Calculations on monoclinic Sr3(BO3)2 (strontium orthoborate) in C2/m with an estimate of Eu²⁺'s light (r2SCAN+U ΔSCF and a learned potential's force constants) yield an estimated energy difference between the Eu(II) absorption and emission maxima of 0.58 eV and an estimated Eu(II) PL linewidth at room temperature of 335 meV.